Q: What does GW (G0W0@r²SCAN) give for monoclinic ordered In$_{0.75}$Ga$_{0.25}$P$_{0.5}$Sb$_{0.5}$ (C2, #5) (+2% (100) biaxial strain)?
A: The calculated band gap is 0.60 eV.

Q: What does LAK give for cubic CdCl$_{3}$Fr (Pm$\bar{3}$m, #221)?
A: The calculated band gap is 2.80 eV.

Experimentally, unstrained BeTe (zinc blende, F-43m) has a band gap of 2.8 eV (300 K, indirect, optical reflection).
Q: What does N12-SX give for wurtzite BeTe (P63mc) (+1.2% biaxial strain in the (0001) plane)?
A: The calculated band gap is 2.92 eV.

Q: What does PBEsol+DMFT give for trigonal NbSeSnTe$_{3}$ (P3m1, #156)?
A: The calculated band gap is 0.00 eV.

Experimentally, Se (rhombohedral (Se6 rings), R-3) at ambient pressure has a band gap of 1.9 eV.
Q: What does GLLB-SC give for rhombohedral elemental selenium (R$\bar{3}$, #148) (at 8 GPa)?
A: The calculated band gap is 1.39 eV.

Task: estimate the HSE06 result for rhombohedral ordered Mg$_{0.5}$Hg$_{0.5}$O (R$\bar{3}$m, #166) (uniaxial strain ∥ [1$\bar{1}$00]: +1%).
Answer: calculated band gap 3.23 eV

Q: What does HSE06 give for trigonal Al$_{2}$CuPt$_{2}$ (P3m1, #156) (lattice fixed to that of Ni$_{2}$CuAl$_{2}$)?
A: The calculated band gap is 0.00 eV.

As measured, HfO2 (P21/c) has a band gap of 5.7 eV (monoclinic).
Task: estimate the HISS+SOC result for monoclinic HfO2 (P21/c).
Answer: calculated band gap 6.52 eV

Q: What does PBEsol give for tetragonal GaPW$_{2}$ (P4mm, #99)?
A: The calculated band gap is 0.00 eV.

Q: What does LDA (VWN) give for RbYSe2 (R-3m)?
A: The calculated band gap is 1.80 eV.

Q: What does DD-r²SCANH give for MgZnSe2 (Pmma)?
A: The calculated band gap is 3.15 eV.

Q: What does rMS-RPBEl give for tetragonal ordered LaW$_{2}$Si$_{0.5}$Ge$_{1.5}$C (I4mm, #107) ([110] axis strained by +1.6%, remaining dimensions unchanged)?
A: The calculated band gap is 0.00 eV.

Q: What does rev-vdW-DF2 give for Cd4SSe3 (R-3m)?
A: The calculated band gap is 0.00 eV.

Q: What does SCAN+rVV10 give for Mg3Zn2O5 (I4/mmm)?
A: The calculated band gap is 2.78 eV.

Q: What does HISS give for tetragonal Au$_{2}$CaMg (P4/mmm, #123) (sheared by +3.6% between the [100] and [001] axes)?
A: The calculated band gap is 0.00 eV.

Q: What does DD-r²SCANH give for rhombohedral Ag$_{2}$F$_{6}$Pt (R$\bar{3}$, #148) (sheared by +1.5% between the [1$\bar{1}$00] and [0001] axes)?
A: The calculated band gap is 6.20 eV.